Computed values

the reaction of WH2(O)Cl2 with H2 to form WH3(O)Cl and HCl in the gas phase was studied in ωB97X-D3(BJ) (ωB97X-V for some structures), where its activation entropy at 298 K and 1 bar (from separated reactants, singlet path) equals -116.3 J/(mol K) and its zero-point contribution to the activation enthalpy (from separated reactants, singlet path) equals 8.8 kJ/mol.